First-principles data

| crystal | symmetry | method | theoretical band gap [eV] |
|---|---|---|---|
| NaCs₂GeAs₂ | No. 72 | HSE | 0.00 |
| V₂RhBaO₈ | No. 147 | HSE | 1.56 |